Simulation summary

An In atom (neighbours O at 2.10, 2.21, 2.27, 2.27, 2.27 and 2.43 Å; H at 2.31 Å; nearest metal Zn at 3.01 Å; 2.31 Å from the defect) at an O vacancy holding one H (charge 0; as H on metal; the missing O was bonded to 2 In and 1 Zn; nearest metals In at 1.8 Å, In at 1.9 Å, Zn at 2.2 Å, Zn at 2.5 Å and In at 3.5 Å) in amorphous InGaZnO4 of low density (5.24 g/cm³) was studied in HSE06 on r2SCAN geometries (remark: not checked against measurements; a learned potential made the glass; this method's Ga and In couplings were 30 to 70% too small in two measured radicals; the isotropic part lacks core polarization; this form is never the stable one in HSE06), where its isotropic part of the ¹¹⁵In hyperfine tensor equals 164 MHz, its smallest-magnitude principal value of the ¹¹⁵In hyperfine tensor equals 161 MHz, its intermediate-magnitude principal value of the ¹¹⁵In hyperfine tensor equals 161 MHz and its principal value of A(¹¹⁵In) with the largest magnitude equals 171 MHz.